According to HSE06, the O-O pair (O_i–O_i) in corundum (aluminium oxide) (charge -1, spin 1/2, about C1 symmetry, nucleus: Al with 6 O at 1.84 to 2.04 Å, 1.85 Å from the atom with the most spin) (remark: this charge is never the stable one; the isotropic part lacks core polarization) has an isotropic hyperfine parameter a for ²⁷Al of -28.4 MHz and a b(²⁷Al) = (A∥ − A_iso)/2 of -0.90 MHz.

At the PBEsol on HSE06 geometries level, a Cl dopant on a N site in wurtzite aluminium nitride (space group P63mc) (charge -1, spin 1/2, about Cs symmetry, nucleus: Al with 3 N at 1.88 to 1.97 Å and 1 Cl at 2.36 Å, 2.94 Å from the atom with the most spin, mean of 2 alike) (remark: the isotropic part lacks core polarization) shows an isotropic hyperfine parameter a for ²⁷Al of 215 MHz and a b(²⁷Al) = (A∥ − A_iso)/2 of 14.3 MHz.

At the HSE06 level, the Al-vacancy pair (Al_Zn–V_Zn) in wurtzite zinc(II) oxide (charge +1, spin 1, about Cs symmetry, nucleus: Al with 4 O at 1.73 to 1.81 Å, part of the defect, 4.8 Å from the atom with the most spin) (remark: the isotropic part lacks core polarization) shows an isotropic hyperfine parameter a for ²⁷Al of -0.23 MHz and a b(²⁷Al) = (A∥ − A_iso)/2 of 0.14 MHz.

According to HSE06, Al on Ga's site next to Zn on Ga's site in InGaZnO4 (space group P2/m) (Ga and Zn ordered in rows, charge 0, spin 1/2, about Cs symmetry, nucleus: Al with 5 O at 1.81 to 1.93 Å, part of the defect, 1.84 Å from the atom with the most spin) (remark: the isotropic part lacks core polarization) has an isotropic hyperfine parameter a for ²⁷Al of -26.0 MHz and a b(²⁷Al) = (A∥ − A_iso)/2 of 1.00 MHz.

At the DD-PBE0 on HSE06 geometries level, the Al-H pair (Al_Si–H_i) in alpha-quartz silicon dioxide (charge +1, spin 1/2, about C1 symmetry, nucleus: Al with 4 O at 1.66 to 1.83 Å, part of the defect, 1.76 Å from the atom with the most spin) (remark: HSE06, which gave the structure, may spread the hole too far; the isotropic part lacks core polarization) shows an isotropic hyperfine parameter a for ²⁷Al of -38.2 MHz and a b(²⁷Al) = (A∥ − A_iso)/2 of 1.35 MHz.